First-principles data

[r2SCAN meta-GGA] Na5Ho4Si4O16F in I-4: n-type DOS effective mass = 0.50 m_e, conduction band effective density of states N_c at 300 K = 8.9e+18 cm⁻³, energy separation between the two lowest conduction bands = 1.08 eV, hole effective mass m_h* = 9.2 m_e, hole density-of-states effective mass = 12 m_e, valence-band effective DOS at 300 K = 1e+21 cm⁻³
[r2SCAN meta-GGA] triclinic As6CCa10O27 in P1: conduction-band effective mass at 9° from the normal to the (001) plane = 0.48 m_e, electron effective mass m_e* (11° off the b-axis) = 0.52 m_e, effective mass m_n* for electrons 6° away from the a axis = 0.56 m_e
[r2SCAN meta-GGA] orthorhombic Ba2O9SrTi3 in Cmm2: average Ba Bader charge = 1.57 e, average Sr Bader charge = 1.64 e, average Ti Bader charge = 2.31 e, average O Bader charge = -1.30 e
[r2SCAN meta-GGA] monoclinic IO7PPb2 in P21/c: m_h at 6° to [100] = 2.3 m_e, hole effective mass along the b axis = 4.6 m_e, hole effective mass at 6° from the normal to the ab plane = 17 m_e